Computed values

Al3BN2P2 in #115 by DFT-r2SCAN (remark: doubtful) -> electron effective mass m* 0.37 m₀
TaCu2 in #139 by optB88-vdW -> electronic DOS in a window of about ±0.2 eV centered on the Fermi energy 0.787 states/eV per atom, avg. Fermi velocity vF 5.489 10⁵ m/s
SrPtGe3 in #107, at 5 GPa by HSE12 -> computed bandgap energy 0.00 eV [expt.: SrPtGe3 (BaNiSn3 type, I4mm) at ambient pressure: band gap = 0 eV (a metal, no gap)]
BeTe in #216, -0.75% uniaxial strain along [110] by DFT-HSE06 -> lowest zone-center optical phonon frequency (negative if imaginary) 474.8 cm-1
rutile (TiO2) by DFT-PBEsol -> computed minimum direct band gap 1.869 eV [expt.: smallest direct gap = 3.2 eV (rutile)]
Rh3Ir in #221, -3% uniaxial strain along [001] by PBEsol+DMFT -> long-time d-shell moment in the paramagnet (maximum over sites) 0.123 Bohr magnetons, instantaneous d-shell moment (maximum over sites) 1.307 Bohr magnetons, m*/m_band 1.149
Ga7PBi6 in I-4m2 by MACE-MPA-0 (machine-learned potential) -> bulk modulus B 45 GPa
ZnSiN2 in #166, +2.4% uniaxial strain along [0001], other dimensions held by HSE06@PBE -> computed bandgap energy 3.53 eV